1. PtCoY2B (space group P4/mmm, tetragonal), +1.5% (110) biaxial strain: DFT-r2SCAN strain along the (110) plane normal -1.357 %